First-principles data

Calculations on a (101) slab of FeIr₃Ga₂ intermetallic (space group P4/mmm, no. 123) (11.4 Å film) with optB88-vdW (remark: doubtful: it includes the strain energy of another functional's geometry) yield a surface energy per unit area of 2.24 J/m^2.
With rev-vdW-DF2, we obtain for a (001) slab of AgCuAu₂Sn₂ intermetallic (space group Immm, no. 71) (6.8 Å film) a surface energy per unit area of 0.73 J/m^2.
Calculations on a (010) slab of plutonium cobalt carbide PuCoC₂ (space group Amm2, no. 38) (9.0 Å film) with PET-OMat-S (machine-learned potential) yield a surface energy per unit area of 2.19 J/m^2.
With TM, we obtain for a (100) slab of MgLaCu₂Al intermetallic (space group I4̄m2, no. 119) (8.3 Å film) (remark: doubtful: it includes the strain energy of another functional's geometry) a surface energy per unit area of 1.31 J/m^2.
Calculations on a (100) slab of Zr₂AgAl intermetallic (space group I4/mmm, no. 139) (8.6 Å film) with vdW-DF2 (remark: doubtful: it includes the strain energy of another functional's geometry) yield a surface energy per unit area of 1.40 J/m^2.
Calculations on a (110) slab of calcium tin selenide Ca₃SnSe₄ (space group P4/mmm, no. 123) (5.9 Å film) with PET-OMAD-S (machine-learned potential) yield a surface energy per unit area of 0.34 J/m^2.
With vdW-DF-C09, we obtain for the (110) surface of CaZr4Zn5 (space group P4/mmm) (9.5 Å film) (remark: doubtful: it includes the strain energy of another functional's geometry) a surface energy per unit area of 1.86 J/m^2.
With BEEF-vdW, we obtain for a (001) slab of titanium niobium silicide Ti₂NbSi₆ (space group C222, no. 21) (6.6 Å film) (remark: doubtful: it includes the strain energy of another functional's geometry) a surface energy per unit area of 2.15 J/m^2.